| Crystal | Symmetry | System | Theory | Remark | E_form (EF at midgap) [eV] |
|---|---|---|---|---|---|
| LaSbS2Br2 | P2_1/c | Br vacancy, Wyckoff site 4e at 0.42, 0.12, 0.37, growth conditions giving the lowest defect formation energy | r2SCAN+rVV10 with HSE06 band edges | further charges may be stable | 1.02 |